Calculated properties

Calculations on an O atom (bonded to 2 In and 2 Ga; to 2 In, 1 Ga and 1 Zn without the defect; 2.57 Å from the defect) at interstitial H (charge -1; as H on metal; nearest metals In at 1.8 Å, Zn at 1.9 Å, Ga at 2.3 Å, In at 2.6 Å and In at 3.5 Å) in amorphous oxide with a metal composition of In:Ga:Zn = 2:3:1 with DFT-r2SCAN (remark: not checked against measurements; a learned potential made the glass; usually not the lowest form at this charge; includes a lasting rearrangement of the glass; without the cell's charged background, about 0.2 eV higher per unit of positive charge; with the core hole its sign may differ) yield an initial-state O 1s binding-energy shift (relative to its element's mean in the defect-free film) of 0.07 eV and an initial-state O 1s binding-energy shift (relative to the same atom without the defect) of -0.05 eV. With DFT-r2SCAN, we obtain for an O atom (bonded to 2 Ga and 1 Zn; 2.97 Å from the defect) at interstitial H (charge -1; as H on metal; nearest metals Zn at 1.8 Å, In at 1.9 Å, Ga at 2.6 Å, Ga at 3.0 Å and In at 3.0 Å) in amorphous oxide with a metal composition of In:Ga:Zn = 3:2:1 (remark: not checked against measurements; a learned potential made the glass; usually not the lowest form at this charge; without the cell's charged background, about 0.2 eV higher per unit of positive charge; with the core hole its sign may differ) an initial-state O 1s binding-energy shift (relative to its element's mean in the defect-free film) of 0.06 eV and an initial-state O 1s binding-energy shift (relative to the same atom without the defect) of -0.07 eV. Calculations on an O atom (bonded to 2 In and 2 Ga; to 2 In and 1 Ga without the defect; 2.57 Å from the defect) at an O vacancy holding two H (charge 0; as two H on metals; the missing O was bonded to 1 In, 1 Ga and 1 Zn; nearest metals Ga at 1.7 Å, Zn at 2.0 Å, In at 2.6 Å, Zn at 3.0 Å and In at 3.6 Å) in low-density a-InGaZnO4 (ρ = 5.24 g/cm³) with DFT-r2SCAN (remark: not checked against measurements; a learned potential made the glass; includes a lasting rearrangement of the glass; with the core hole its sign may differ) yield an initial-state O 1s binding-energy shift (relative to its element's mean in the defect-free film) of 0.32 eV and an initial-state O 1s binding-energy shift (relative to the same atom without the defect) of 0.45 eV.